DFT results

| Formula | Symmetry | Functional | Remark | net magnetization [Bohr magnetons per atom] |
|---|---|---|---|---|
| Cs36TlBr39 (cesium thallium bromide) | No. 25 | r2SCAN+rVV10 | - | 0.00 |
| HfV3O9 (hafnium vanadium oxide) | No. 9 | r2SCAN+U | the magnetic order is undecided | 0.08 |
| α-Zr | P63/mmc | r²SCAN | - | 0.00 |
| ScHf2Ti6N11 (scandium hafnium titanium nitride) | No. 12 | GGA-PBEsol | - | 0.00 |
| LaI2Br | No. 63 | r2SCAN+rVV10 | - | 0.00 |
| LiCo2Ni intermetallic | No. 71 | r²SCAN | - | 1.05 |
| Be2SbI | Pna21 | r²SCAN | - | 0.00 |
| Ca3C3Se | No. 187 | r²SCAN | - | 0.00 |
| PdAs2 (palladium arsenide) | No. 58 | r2SCAN+rVV10 | - | 0.00 |
| LiWIn26P26 (lithium tungsten indium phosphide) | No. 8 | r²SCAN | - | 0.00 |
| Te2Se | No. 164 | r²SCAN | - | 0.00 |
| PbS (lead sulfide) | No. 62 | HSE06+D3 | - | 0.00 |
| BiRhTi4Sn14O40 | No. 2 | r2SCANh | - | 0.00 |
| Mo2O3 (molybdenum oxide) | No. 60 | HSE | - | 0.00 |
| Be4TaN4 | P63/mmc | r²SCAN | - | 0.00 |
| NaLa3Ga4 | Pmmn | r2SCAN+rVV10 | - | 0.00 |